Simulation summary

Crystal, Space group, System, Theory, Remark, Result
Si2N2O, Cmc21, "Co on Si's site, charge -1, spin 2, about C1 symmetry", HSE06, -, net spin on all the Co atoms 3.08 electrons; net spin on all the N atoms 0.63 electrons; net spin on all the O atoms 0.20 electrons; net spin on all the Si atoms 0.09 electrons
C-type yttrium oxide, -, "Co_Y, spin-3 defect with charge +2, at the yttrium site surrounded by 6 oxygen atoms at an average of 2.28 Å, symmetry close to C1", r²SCAN on HSE06 geometries, "a lower, rearranged state exists", net spin on all the Co atoms 3.20 electrons; net spin on all the O atoms 2.78 electrons; net spin on all the Y atoms 0.01 electrons